Calculated properties

B2GP-PLYP-D3(BJ)//ωB97X-D3(BJ) gives the gas-phase dissociative electron attachment e⁻ + Cr(CO)4(SMe2) → Cr(CO)4⁻ + Me2S (remark: not checked against measurements; spin-contaminated) a thermochemical threshold Eth(0 K) of 0.10 eV.

PBE0-D3(BJ)//ωB97X-D3(BJ) gives the gas-phase dissociative electron attachment e⁻ + Fe(CO)3(NCMe) → Fe(CO)2(NCMe)⁻ + CO (NCMe: acetonitrile) (remark: not checked against measurements) a thermochemical threshold Eth(0 K) of -0.21 eV.

r2SCAN-D4//ωB97X-D3(BJ) predicts that the gas-phase dissociative ionization e⁻ + GaMe3(thf) → GaMe2(thf) + CH3⁺ + 2 e⁻ (thf: tetrahydrofuran) (remark: not checked against measurements) has a thermochemical threshold Eth(0 K) of 13.28 eV.

B2GP-PLYP-D3(BJ)//ωB97X-D3(BJ) gives the gas-phase dissociative electron attachment e⁻ + Hf(iPr)(NMe2)3 → Hf(NMe2)3 + iPr⁻ (remark: not checked against measurements) a thermochemical threshold Eth(0 K) of 3.43 eV.

B2GP-PLYP-D3(BJ)//ωB97X-D3(BJ) predicts that the gas-phase dissociative electron attachment e⁻ + SnCpMe3 → SnCpMe2⁻ + CH3 (remark: not checked against measurements) has a thermochemical threshold Eth(0 K) of 0.73 eV.

ωB97M-V//ωB97X-D3(BJ) predicts that the gas-phase dissociative ionization e⁻ + W(CO)5(NMe3) → W(CO)5 + NMe3⁺ + 2 e⁻ (remark: not checked against measurements) has a thermochemical threshold Eth(0 K) of 9.27 eV.

PBE0-D3(BJ)//ωB97X-D3(BJ) predicts that the gas-phase dissociative ionization e⁻ + WCl5(OSiMe3) → WCl5 + OSiMe3⁺ (rearranged) + 2 e⁻ (remark: not checked against measurements) has a thermochemical threshold Eth(0 K) of 9.54 eV.

CCSD(T)//ωB97X-D3(BJ) gives the gas-phase dissociative electron attachment e⁻ + V(NtBu)H3 → VH3 + NtBu⁻ (remark: not checked against measurements; some of this molecule's thresholds have a large triples correction) a thermochemical threshold Eth(0 K) of 4.65 eV.

PBE0-D3(BJ)//ωB97X-D3(BJ) predicts that the gas-phase dissociative ionization e⁻ + TiCl3(dmp) → TiCl3⁺ + dmp + 2 e⁻ (dmp: 3-dimethylaminopropyl) (remark: not checked against measurements) has a thermochemical threshold Eth(0 K) of 11.65 eV.

r2SCAN-D4//ωB97X-D3(BJ) gives the gas-phase dissociative ionization e⁻ + Cu(acac)(py) → Cu(py)⁺ + acac + 2 e⁻ (acac: acetylacetonato, py: pyridine) (remark: not checked against measurements) a thermochemical threshold Eth(0 K) of 9.86 eV.

PBE0-D3(BJ)//ωB97X-D3(BJ) predicts that the gas-phase dissociative ionization e⁻ + Hf(NMe2)3(NSi2H6) → Hf(NMe2)2(NSi2H6) + NMe2⁺ (rearranged) + 2 e⁻ (remark: not checked against measurements) has a thermochemical threshold Eth(0 K) of 9.88 eV.

B2GP-PLYP-D3(BJ)//ωB97X-D3(BJ) gives the gas-phase dissociative ionization e⁻ + Co(NH2)(cod) → Co(cod) + NH2⁺ + 2 e⁻ (cod: 1,5-cyclooctadiene) (remark: not checked against measurements; spin-contaminated) a thermochemical threshold Eth(0 K) of 14.26 eV.

r2SCAN-D4//ωB97X-D3(BJ) gives the gas-phase dissociative ionization e⁻ + TeCl(NEt2) → Te(NEt2)⁺ + Cl + 2 e⁻ (remark: not checked against measurements; a ground state's spin is unsure) a thermochemical threshold Eth(0 K) of 9.94 eV.

r2SCAN-D4//ωB97X-D3(BJ) gives the gas-phase dissociative electron attachment e⁻ + Mn(OH)(Me-amd) → Mn(Me-amd)⁻ + OH (Me-amd: N,N'-dimethylacetamidinato) (remark: not checked against measurements) a thermochemical threshold Eth(0 K) of 4.09 eV.

CCSD(T)//ωB97X-D3(BJ) predicts that the gas-phase dissociative electron attachment e⁻ + GeCl2(SMe2) → GeCl(SMe2)⁻ (as loosely held pieces) + Cl (remark: not checked against measurements) has a thermochemical threshold Eth(0 K) of 3.18 eV.

ωB97M-V//ωB97X-D3(BJ) gives the gas-phase dissociative ionization e⁻ + ScEt2(NH2) → ScEt(NH2)⁺ (rearranged) + C2H5 + 2 e⁻ (remark: not checked against measurements) a thermochemical threshold Eth(0 K) of 8.33 eV.